Task: estimate the SCAN result for tetragonal ZrNbSi2Bi2 (space group P4mm) (uniaxial [001] strain of -1.2%) (remark: doubtful).
Answer: density of states within about 0.2 eV of the Fermi level 0.315 states/eV per atom